First-principles data

α-cristobalite SiO₂(101) surface with 4.9 single silanol groups/nm², reaction O-SiHMe2* + H2O → O-SiMe2(OH)* + H2 (co-reactant's ligand exchange; following O-H* + SiH2Me2 → O-SiHMe2* + H2; the grafted Si is bonded to one O of the surface), 1.63 nm² supercell by HSE06-D3(BJ)//r2SCAN+rVV10 (remark: not checked against measurements) -> adsorption energy E_ads of the reactant (negative = exothermic) -0.65 eV, net energy change from isolated reactants to isolated products -1.29 eV, energy change on going from infinitely separated reactants to surface-bound products, before any desorb -1.38 eV, ΔE_des (gaseous product) 0.09 eV
OH-terminated β-Ga₂O₃(010) with 5.8 terminal OH/nm² plus 5.8 bridging OH/nm², reaction O-SnMe(NMe2)2* + H2O → O-SnMe(NMe2)(OH)* + HNMe2 (co-reactant's ligand exchange; following O-H* + SnMe(NMe2)3 → O-SnMe(NMe2)2* + HNMe2; the grafted Sn is bonded to one O and one OH of the surface), 1.37 nm² surface cell by rev-vdW-DF2//r2SCAN+rVV10 (remark: not checked against measurements) -> E_ads before reaction (negative = bound) -0.69 eV, E(separated products) − E(separated reactants) -0.82 eV, reaction energy from separated reactants to separated products, best site found -0.90 eV, reaction energy excluding product desorption (separated reactants to adsorbed products) -0.59 eV
fivefold site on the (100) surface of ScF₃, ligand transfer F* + Si(CH3)3(NMe2) → NMe2* + SiF(CH3)3, which hands NMe2 to a top Sc atom (originally bonded to 5 F), 1.62 nm² surface cell by HSE06-D3(BJ)//r2SCAN+rVV10 (remark: not checked against measurements) -> E_ads before reaction (negative = bound) -1.66 eV, E(adsorbed products) − E(separated reactants) -0.45 eV, reaction energy with the surface in its lowest-energy configuration found, separated reactants to separated products 0.14 eV
pristine tetragonal SrTiO₃(001) with TiO₂ termination, etch step CHF3(g) → CHF2 (on 1 O and 1 Ti) + F (on 1 Ti) (CHF3 breaking its C-F bond), 1.21 nm² surface cell by rev-vdW-DF2//r2SCAN+rVV10 (remark: not checked against measurements) -> E_ads before reaction (negative = bound) -0.46 eV, energy of the product relative to the separated reactants -2.10 eV